crystal & system & method & remark & passivation reaction energy (negative if exothermic) exchanging atoms with H2 molecules and F2 molecules (Fermi level at mid-gap of amorphous InGaZnO4) [eV] & passivation reaction energy (negative if exothermic) from HF (Fermi level at mid-gap of amorphous InGaZnO4) [eV] \\
\hline
V_O with H and F added, near the amorphous SiO2/amorphous InGaZnO4 interface & 6.4 Å from interface 1 on the amorphous InGaZnO4 side & HISS & one site in one model; a nearby site is lower; a lower state of another sort isn't counted; a lower structure may be missing; not checked against measurements & -5.49 & -2.45 \\